First-principles data

hydroxylated anatase TiO$_{2}$ (001) facet with 4.7 singly coordinated OH groups per nm², surface Ti atom (bonded to 5 O, and to F of the adsorbate; 1.7 Å below the adsorbate-free surface's top heavy atom; Ti-O 1.75 to 2.14 Å, Ti-adsorbate F 2.03 Å) beside intact adsorbed MoF6, coverage 0.78 × 10¹⁴ cm⁻²
functional: PBEsol ΔSCF on r2SCAN+rVV10 geometries
remark: its lab check passed, but had no case like this; the real surface's full reconstruction is left out; at best metastable, as a reacted form is lower; less sure for a transition metal in a compound
Ti 2p3/2 BE shift from the substrate signal: 0.04 eV

clean C54-TiSi$_{2}$(001), surface Ti atom (bonded to 8 Si, and to S of the adsorbate; 0.1 Å below the adsorbate-free surface's top heavy atom) beside adsorbed atomic S, coverage 0.64 × 10¹⁴ cm⁻²
functional: RPBE ΔSCF on r2SCAN+rVV10 geometries
remark: its lab check passed, but had no case like this; the thin slab distorts; the surface is metastable, as it has a lower form
Ti 2p3/2 BE shift from the substrate signal: 0.40 eV